Calculated properties

compound; symmetry; case; method; remark; ²⁹Si Fermi contact term [MHz]; b(²⁹Si) (A∥ = a + 2b) [MHz]
diamond cubic Si; Fd-3m; B on Si's site next to N on Si's site, charge -1, spin 1/2, about C3v symmetry, nucleus: Si with 4 Si at 2.35 to 2.36 Å, 8.13 Å from the atom with the most spin, mean of 3 alike; DD-PBE0 on HSE06 geometries; "sensitive to the k-mesh; rough, as it's sensitive to the k-mesh; the isotropic part lacks core polarization"; -5.56; -0.30